Relaxed structures from a DFT study of Mg on Cu's site next to a vacancy of O in Cu2O (Pn-3m)

They can include metastable forms and reference structures, such as a clean host or a free molecule. Learned potentials proposed many of the starting structures, and made any amorphous part.

A periodic cell (Cu79MgO39, charge -1), relaxed in HSE06:
119
Lattice="-8.5633 4.2816 8.5633 8.5633 -8.5633 4.2816 8.5633 4.2816 8.5633" pbc="T T T"
Cu 0.979 -1.026 1.054
O 2.085 -2.105 2.107
Cu 0.668 1.022 2.765
Cu 3.186 -1.102 3.237
O 4.254 -4.328 4.217
O -0.01 -0.078 4.206
O 4.292 -0.154 4.392
Cu 3.22 -3.232 5.317
Cu 1.117 -1.068 5.304
Cu -0.997 1.089 5.264
Cu 3.182 1.072 5.28
Cu 7.306 -7.465 5.354
Cu 5.317 -5.328 5.379
Cu 7.543 -3.29 5.382
Cu 5.377 -1.197 5.441
O 2.087 2.251 6.241
O 2.194 -2.123 6.41
O -2.056 2.141 6.385
O 6.305 2.087 6.369
O 6.395 -6.293 6.528
O 6.482 -2.251 6.491
Cu 10.575 -5.598 7.353
Cu 1.152 1.185 7.437
Cu 3.191 3.22 7.376
Cu -1.017 3.285 7.426
Cu 7.97 -5.346 7.512
Cu 1.15 -3.183 7.512
Cu 3.249 -1.084 7.536
Cu -0.855 -0.889 7.507
Cu 5.298 1.019 7.512
Cu -3.178 1.112 7.462
Cu 7.364 3.149 7.452
Cu 5.396 -3.286 7.58
Cu 7.519 -1.177 7.594
Cu -5.4 3.243 7.552
Cu 9.438 -3.361 7.73
O 4.272 4.223 8.523
O 8.374 4.246 8.536
O 4.244 -4.275 8.645
O 0.185 0.132 8.643
O 4.306 -0.053 8.67
O 8.52 -0.033 8.664
Cu 11.932 -3.291 9.363
Cu 9.44 -5.117 9.539
Cu 7.638 -3.428 9.478
Cu 5.407 -5.335 9.635
Cu 9.651 -1.191 9.603
Cu -1.019 1.154 9.637
Cu -3.295 3.285 9.627
Cu 1.053 3.289 9.608
Cu 5.386 -1.174 9.698
Cu 7.382 0.993 9.733
Cu 3.22 1.072 9.675
Cu 5.274 3.131 9.665
Cu 3.211 -3.184 9.768
Cu 1.178 -1.004 9.752
O 10.84 -2.286 10.547
O 6.485 -2.312 10.669
O -2.192 2.178 10.655
O 2.127 2.197 10.677
O 6.254 2.022 10.81
O 2.165 -2.108 10.892
Cu 9.666 -3.251 11.646
Cu 13.903 -3.239 11.744
Cu 7.503 -1.176 11.729
Cu 11.814 -1.16 11.669
Cu -1.097 -1.044 11.727
Cu -3.244 1.066 11.723
Cu 9.606 1.057 11.735
Cu -1.119 3.25 11.748
Cu 5.324 -3.261 11.776
Cu 1.069 1.108 11.75
Cu 7.399 3.125 11.788
Cu 3.186 3.246 11.781
Cu 1.081 5.359 11.761
Cu 5.316 5.436 11.808
Cu 1.031 -3.208 11.907
Cu -3.164 5.235 11.859
Cu 5.247 0.984 12.019
Cu 3.195 -1.081 12.081
O 8.545 -4.175 12.829
O 0.009 -0.002 12.778
O 8.539 -0.046 12.796
O 0.007 4.277 12.833
O 4.165 -4.19 12.887
O 4.252 4.318 12.857
O 4.256 -0.042 13.234
Cu 11.783 -3.233 13.878
Cu 7.466 -3.118 13.948
Cu 0.715 -1.445 13.894
Cu 9.638 -1.086 13.883
Cu 7.605 1.152 13.875
Cu 5.433 3.335 13.897
Cu -1.135 5.319 13.877
Cu 2.739 -3.192 13.998
Cu 0.996 3.198 13.976
Cu 3.179 5.357 13.963
Cu 3.037 1.1 14.062
O 6.666 2.385 14.919
O 10.731 -2.138 14.963
Mg 4.795 -0.948 14.954
O 6.434 -2.071 15.078
O 1.949 2.125 15.147
O 2.108 6.396 15.072
O 3.573 -2.282 15.488
Cu 7.607 -1.074 16.097
Cu 11.78 -1.065 16.075
Cu 5.642 1.384 16.07
Cu 3.129 3.232 16.077
Cu 1.012 5.323 16.132
O 4.58 0.09 16.81
O 4.271 4.328 17.077
O 8.655 0.038 17.166
Cu 5.408 -1.027 18.056
Cu 7.537 1.103 18.206
Cu 5.348 3.259 18.159
Cu 3.188 5.391 18.168
Cu 9.661 -1.068 18.259
O 6.394 2.152 19.236

A periodic cell (Cu79MgO39, charge -1), relaxed in DD-r2SCAN (12.1% exact exchange):
119
Lattice="-8.4975 4.2487 8.4975 8.4975 -8.4975 4.2487 8.4975 4.2487 8.4975" pbc="T T T"
Cu 0.951 -1.018 1.026
O 2.056 -2.09 2.078
Cu 0.671 0.989 2.698
Cu 3.166 -1.118 3.206
O 4.234 -4.314 4.181
O 0.015 -0.074 4.153
O 4.278 -0.175 4.341
Cu 1.134 -1.055 5.25
Cu 3.167 1.048 5.211
Cu -0.973 1.074 5.211
Cu 7.229 -7.411 5.306
Cu 5.293 -5.288 5.348
Cu 7.509 -3.286 5.341
Cu 3.207 -3.218 5.268
Cu 5.348 -1.209 5.393
O 2.075 2.227 6.152
O 6.231 2.035 6.291
O -2.033 2.109 6.328
O 6.447 -2.254 6.435
O 2.194 -2.108 6.354
O 6.372 -6.23 6.501
Cu 10.481 -5.565 7.31
Cu 3.171 3.184 7.287
Cu 7.94 -5.311 7.448
Cu 1.155 -3.165 7.446
Cu -0.819 -0.872 7.446
Cu -3.151 1.097 7.4
Cu 1.158 1.177 7.359
Cu 7.275 3.097 7.367
Cu -0.997 3.25 7.35
Cu 5.359 -3.27 7.522
Cu 7.474 -1.185 7.532
Cu 3.241 -1.09 7.487
Cu 5.253 0.983 7.453
Cu -5.362 3.255 7.528
Cu 9.375 -3.345 7.679
O 4.241 4.173 8.437
O 8.261 4.194 8.445
O 4.21 -4.251 8.579
O 4.29 -0.077 8.627
O 8.46 -0.036 8.59
O 0.21 0.144 8.578
Cu 11.847 -3.273 9.271
Cu 7.58 -3.448 9.357
Cu 9.367 -5.072 9.459
Cu 9.587 -1.186 9.519
Cu 1.046 3.261 9.524
Cu 5.361 -5.307 9.563
Cu 5.369 -1.205 9.624
Cu 3.206 1.051 9.608
Cu -1.002 1.15 9.556
Cu 5.231 3.091 9.578
Cu -3.288 3.284 9.57
Cu 3.188 -3.169 9.697
Cu 1.185 -0.995 9.675
Cu 7.324 0.973 9.655
O 10.768 -2.28 10.45
O 6.463 -2.356 10.566
O -2.183 2.159 10.558
O 2.113 2.178 10.586
O 6.206 2 10.725
O 2.146 -2.104 10.808
Cu 9.599 -3.238 11.537
Cu 13.806 -3.224 11.643
Cu 7.457 -1.2 11.613
Cu 11.738 -1.169 11.571
Cu -1.065 -1.046 11.639
Cu -3.216 1.044 11.62
Cu 9.521 1.042 11.631
Cu -1.112 3.226 11.639
Cu 5.283 -3.246 11.689
Cu 1.08 1.088 11.663
Cu 7.353 3.096 11.69
Cu 3.165 3.221 11.683
Cu -3.118 5.171 11.748
Cu 1.086 5.315 11.652
Cu 5.286 5.404 11.727
Cu 1.013 -3.205 11.816
Cu 5.211 0.969 11.924
Cu 3.174 -1.082 11.983
O 8.484 -4.146 12.715
O 8.459 -0.058 12.68
O 0.047 -0.027 12.693
O 0.024 4.235 12.715
O 4.113 -4.101 12.833
O 4.221 4.285 12.755
O 4.23 -0.053 13.127
Cu 11.697 -3.218 13.749
Cu -1.133 5.257 13.743
Cu 7.409 -3.095 13.819
Cu 0.735 -1.487 13.767
Cu 9.561 -1.08 13.761
Cu 7.556 1.15 13.755
Cu 5.408 3.314 13.783
Cu 2.647 -3.149 13.902
Cu 3.012 1.096 13.926
Cu 0.994 3.162 13.858
Cu 3.167 5.322 13.864
O 10.66 -2.122 14.826
Mg 4.752 -0.942 14.841
O 6.64 2.38 14.799
O 6.384 -2.058 14.942
O 1.93 2.093 15.03
O 2.116 6.36 14.974
O 3.549 -2.284 15.401
Cu 11.697 -1.062 15.938
Cu 3.103 3.201 15.947
Cu 7.565 -1.082 15.956
Cu 5.621 1.393 15.956
Cu 1.017 5.286 16.008
O 4.553 0.089 16.658
O 4.239 4.292 16.941
O 8.6 0.026 17.024
Cu 5.355 -1.028 17.903
Cu 5.316 3.233 18.015
Cu 3.161 5.35 18.022
Cu 9.603 -1.059 18.123
Cu 7.49 1.089 18.056
O 6.358 2.133 19.084

A periodic cell (Cu79MgO39, charge -1), relaxed in r2SCAN:
119
Lattice="-8.4939 4.2469 8.4939 8.4939 -8.4939 4.2469 8.4939 4.2469 8.4939" pbc="T T T"
Cu 0.948 -1.013 1.017
O 2.047 -2.096 2.081
Cu 0.669 0.969 2.677
Cu 3.163 -1.142 3.219
O 4.233 -4.325 4.194
O 0.038 -0.067 4.159
O 4.272 -0.161 4.329
Cu 3.16 1.021 5.242
Cu -0.965 1.072 5.211
Cu 7.211 -7.412 5.301
Cu 7.519 -3.291 5.348
Cu 3.21 -3.221 5.279
Cu 1.146 -1.052 5.263
Cu 5.299 -5.29 5.366
Cu 5.339 -1.201 5.384
O 2.062 2.216 6.146
O 6.205 2.016 6.269
O -2.034 2.1 6.326
O 6.442 -2.251 6.419
O 2.204 -2.107 6.37
O 6.392 -6.216 6.519
Cu 10.472 -5.568 7.33
Cu 7.25 3.077 7.348
Cu -0.987 3.248 7.331
Cu 3.157 3.175 7.28
Cu -3.153 1.095 7.401
Cu 1.145 1.175 7.362
Cu 7.955 -5.303 7.46
Cu 5.363 -3.262 7.52
Cu 1.156 -3.168 7.453
Cu 7.484 -1.203 7.525
Cu 3.251 -1.093 7.508
Cu -0.825 -0.87 7.459
Cu 5.241 0.978 7.456
Cu -5.359 3.282 7.55
Cu 9.389 -3.338 7.682
O 4.227 4.167 8.425
O 8.225 4.175 8.428
O 4.214 -4.246 8.575
O 4.299 -0.078 8.65
O 8.465 -0.036 8.571
O 0.206 0.147 8.591
Cu 7.585 -3.454 9.319
Cu 11.816 -3.285 9.254
Cu 9.366 -5.051 9.464
Cu 9.586 -1.19 9.507
Cu 1.033 3.264 9.52
Cu 5.359 -5.306 9.565
Cu 5.385 -1.216 9.63
Cu 7.332 0.973 9.64
Cu -1.008 1.15 9.568
Cu 3.206 1.052 9.619
Cu 5.23 3.091 9.561
Cu -3.295 3.293 9.581
Cu 3.192 -3.167 9.694
Cu 1.188 -0.996 9.675
O 10.766 -2.279 10.447
O 6.482 -2.38 10.552
O -2.196 2.157 10.563
O 2.099 2.18 10.579
O 6.224 2.016 10.706
O 2.143 -2.11 10.803
Cu 9.59 -3.241 11.522
Cu 13.803 -3.224 11.644
Cu 7.462 -1.205 11.592
Cu 11.739 -1.177 11.571
Cu -3.225 1.035 11.622
Cu 9.504 1.042 11.633
Cu -1.122 3.238 11.63
Cu 1.086 5.322 11.637
Cu 5.289 -3.256 11.675
Cu -1.048 -1.049 11.656
Cu 1.092 1.081 11.675
Cu 7.369 3.101 11.69
Cu 3.158 3.219 11.677
Cu -3.118 5.175 11.73
Cu 5.29 5.413 11.73
Cu 1.01 -3.221 11.817
Cu 5.221 0.988 11.897
Cu 3.176 -1.066 11.953
O 8.471 -4.139 12.706
O 8.435 -0.054 12.679
O 0.075 -0.041 12.716
O 0.03 4.236 12.699
O 4.219 4.286 12.743
O 4.118 -4.066 12.853
O 4.24 -0.04 13.092
Cu 11.685 -3.215 13.734
Cu -1.147 5.25 13.713
Cu 7.395 -3.084 13.803
Cu 0.742 -1.526 13.761
Cu 9.544 -1.068 13.761
Cu 7.549 1.168 13.753
Cu 1.001 3.159 13.84
Cu 5.403 3.315 13.776
Cu 2.602 -3.163 13.881
Cu 3.022 1.138 13.858
Cu 3.177 5.33 13.86
O 10.658 -2.111 14.811
Mg 4.735 -0.921 14.813
O 6.626 2.384 14.808
O 6.363 -2.044 14.917
O 1.94 2.089 15.009
O 2.135 6.374 14.976
O 3.535 -2.286 15.358
Cu 7.561 -1.089 15.937
Cu 11.702 -1.057 15.925
Cu 3.107 3.201 15.933
Cu 5.609 1.408 15.987
Cu 1.032 5.29 15.996
O 4.528 0.078 16.638
O 4.237 4.287 16.942
O 8.589 0.016 17.017
Cu 5.337 -1.023 17.894
Cu 7.481 1.086 18.049
Cu 5.322 3.234 18.017
Cu 3.158 5.343 18.024
Cu 9.607 -1.054 18.119
O 6.364 2.136 19.091
